{"compound": "orthorhombic InBPAs", "space_group": "Pmm2", "method": "TM", "density of electronic states g(E) within roughly 0.4 eV on either side of the Fermi level [states/eV per atom]": 0.102}
{"compound": "hexagonal intermetallic SrPd2In", "space_group": "P63/mmc", "system": "neutral strontium vacancy, 32-atom host supercell", "method": "BEEF-vdW", "density of electronic states g(E) within roughly 0.4 eV on either side of the Fermi level [states/eV per atom]": 0.442}